We ran r²SCAN on CrCuHfS4 (space group No. 8) and found that its maximum sphere-projected spin moment is 2.73 μB. We ran r²SCAN on AlMgPt2Sr2 (space group No. 72) and found that its R(450 nm) is 48 %, its R(550 nm) is 64 %, its R(633 nm) is 68 % and its R(650 nm) is 67 %. We ran HSE on CsGdMgTe3 (space group No. 63) and found that its calculated E_g is 2.4 eV. We ran r²SCAN on CeRh2Sn (space group No. 38) and found that its density of states at the Fermi level with spin-orbit coupling is 0.37 per eV per atom. We ran r2SCAN+SOC on La5Ge3N9 (space group Aea2) and found that its spin-orbit-induced spin splitting in the valence band is 0.00 meV and its conduction-band spin splitting is 0.00 meV. When NbW (space group No. 129) is calculated with r²SCAN, the enthalpy of formation is 0.0 eV per atom. We ran r²SCAN on TaTi2Zn6 (space group No. 191) and found that its Bader partial charge averaged over Ti sites is 1.20 e, its Bader partial charge averaged over Ta sites is 0.82 e and its Bader partial charge averaged over Zn sites is -0.54 e. When RbKAgAs (space group P21/m) is calculated with r2SCAN+rVV10, the splitting of the top two valence bands is 0.17 eV. We ran r2SCAN+rVV10 on C22H42Si2 (space group No. 2) and found that its energy above hull (E_hull) is 116 meV/atom, its cohesion energy is 4.31 eV per atom and its mass density is 1.09 g/cm3. When Ca2Ge3Ni4Si (space group No. 115) is calculated with r²SCAN, the bandwidth of hyperbolic dispersion is 0.00 eV and the average imaginary part of the interband relative permittivity (800–2500 nm) is 38. We ran r²SCAN on ScCoIn (space group Pnma) and found that its logarithmic volume derivative of the magnetic moment is 1.62 and its bulk modulus (K) is 87.9 GPa. We ran r²SCAN on HfSc3Zr4 (space group No. 31) and found that its number of electrons in occupied 3d states per Sc atom is 1.8, its mean energy of the filled scandium 3d states measured from the Fermi level is -1.02 eV, its number of electrons in occupied 5d states per Hf atom is 3.1, its mean energy of the filled hafnium 5d states measured from the Fermi level is -1.17 eV, its number of electrons in occupied 4d states per Zr atom is 3.2 and its mean energy of the filled zirconium 4d states measured from the Fermi level is -1.25 eV. We ran r²SCAN on Hf3Ni2Zn9 (space group No. 71) and found that its real part of the relative permittivity at 633 nm is -4.3 and its ε″(633 nm) is 16. When YPtP (space group P63/mmc) is calculated with r²SCAN, the density of states at the Fermi level with spin-orbit coupling is 0.32 per eV per atom and the cohesive energy with SOC is 5.71 eV per atom. When AgSe6Tl3Zr2 (space group No. 12) is calculated with r2SCAN+rVV10, the average volume of thallium atoms by Bader partitioning is 28.7 Å³, the average volume of silver atoms by Bader partitioning is 19.8 Å³, the average volume of zirconium atoms by Bader partitioning is 13.7 Å³ and the average volume of selenium atoms by Bader partitioning is 29.8 Å³. When Pt2RhY2Zn3Zr (space group No. 38) is calculated with r²SCAN, the colour parameter L* is 77, the CIELAB red-green coordinate a* is 3, the yellowness (b*) is 4 and the CIELAB chroma C* is 5. When Ca2N4NaRe (space group No. 31) is calculated with r²SCAN, the Pugh's ductility index (B/G) is 2.72, the longitudinal wave speed c_L is 4.56 km/s, the shear sound velocity is 2.27 km/s, the mean sound velocity v_m is 2.54 km/s, the T_Debye is 298 K and the glass limit of κ_lat is 0.79 W/(m K). When In2N2Sr (space group No. 194) is calculated with r²SCAN, the pressure coefficient of the band gap dE_g/dP is 59.8 meV/GPa, the calculated band-gap deformation potential dE_g/d ln V is -5.89 eV, the calculated dE_g^dir/d ln V is -5.89 eV and the bulk modulus (K) is 98.5 GPa. When DyK2SbTe4 (space group No. 10) is calculated with r2SCAN+rVV10, the Bader partial charge averaged over K sites is 0.79 e, the Bader partial charge averaged over Dy sites is 1.79 e, the Bader partial charge averaged over Sb sites is 0.76 e and the Bader partial charge averaged over Te sites is -1.03 e. We ran r2SCAN+U on B2Ni3O8Pt (space group No. 12) and found that its number of electrons in occupied 2p states per O atom is 5.0 and its VBM-referenced center of mass of the occupied O 2p partial DOS is -3.83 eV. When Ag3Sc3Se8Zr (space group No. 166) is calculated with r²SCAN, the bulk modulus B_0 is 58 GPa. When Mn2SiTa (space group No. 225) is calculated with r²SCAN, the absolute local spin moment on Mn including SOC is 0.64 μB, the absolute local spin moment on Ta including SOC is 0.17 μB and the total spin moment (SOC included) is 1.00 μB per formula unit. We ran r²SCAN on Ag2F4Na (space group No. 141) and found that its Ag 4d projected DOS at the Fermi level (states/eV per Ag atom) is 0.47 and its F 2p projected DOS at the Fermi level (states/eV per F atom) is 0.13. We ran r²SCAN on Rh3IrSn4 (space group Pm) (remark: metallic, and in good metals electrons carry most of the heat) and found that its Pugh's ductility index (B/G) is 2.60, its longitudinal wave speed c_L is 4.35 km/s, its shear sound velocity is 2.19 km/s, its mean sound velocity v_m is 2.46 km/s, its T_Debye is 275 K and its glass limit of κ_lat is 0.68 W/(m K).